| formula | space group | case | method | remark | result |
|---|---|---|---|---|---|
| CHC(CH)N/CoSi2(111) (Si-terminated) | - | - | optB88-vdW//rev-vdW-DF2 | the same calculation in rev-vdW-DF2 missed its lab check | formation energy taking CH4(g), NH3(g) and H2(g) as reference states 4.40 eV |
| butanal adsorbed on amorphous HfO2 with 6.7 OH per nm² | - | coverage 0.84 × 10¹⁴ cm⁻², molecular state | RPBE-D3//r2SCAN+rVV10 | not checked against measurements; one small patch, and a learned potential made the glass; a bond of the surface opens | adsorption energy, negative when adsorption is favourable -0.80 eV |
| amorphous SiO2 with 4.1 OH per nm² | - | etch step (*O)2SiF2 + HCl(g) → (*O)SiClF2 + *OH (HCl breaking the Si-O back bond; once the site has reacted with 1 HF), at a site where one Si atom starts bonded to F at 1.57, F at 1.58, O at 1.59, O at 1.61 Å, 1.45 nm² cell | r2SCAN+rVV10 | one patch of a glass that a learned potential made; one site of one small amorphous model; the surface is metastable, as it has a lower form | bond distance of the new Si–Cl bond in the final state 2.02 Å; bond distance of the new O–H bond in the final state 0.97 Å |
| ScBr3 | R-3 | - | rev-vdW-DF2 | has imaginary modes | volume per atom 30.4 Å³/atom |
| B–H bond scission of BH* to B* + H* over Rh(111) | - | - | RPBE//rev-vdW-DF2 | not checked against measurements | reaction energy E_rxn, non-interacting separate adsorbates 0.28 eV |
| wurtzite GaN with 4.17% Sr and 4.17% Sn on the cation sublattice | - | fully relaxed, single Ga44Sr2Sn2N48 SQS | r2SCAN+rVV10 | - | ECN of N 3.9; average bond length lav of N 1.956 Å |
| loss of one H atom from adsorbed HCO to the Ru(0001) surface, leaving CO* and H* | - | - | r2SCAN+rVV10//rev-vdW-DF2 | not checked against measurements | reaction energy E_rxn, non-interacting separate adsorbates -1.10 eV |
| Si(100)-(2×1) passivated with one H per dimer atom (two per dimer) | - | etch step (*Si)2(*SiH)CH + H2O2(g) → (*Si)2CH(OH) + *SiH(OH) (H2O2 breaking the C-Si dimer bond; C in place of the reacting Si atom), surface unit cell of 1.18 nm² | r2SCAN+rVV10 | - | ZPE(product) − ZPE(separated reactants) 0.10 eV |